- Y₂MgSe₄ (P3m1), 1.5 GPa: PBEsol calculated band gap 0.24 eV
- MgHgSe₂ (R3m): r2SCAN calculated band gap 0.72 eV
- VPtNi (C2/c), -1.2% (001) biaxial strain: PBEsol calculated band gap 0.00 eV
- MnCu7Sb4 (Amm2), +2% uniaxial strain along [001], other dimensions held: PBE calculated band gap 0.00 eV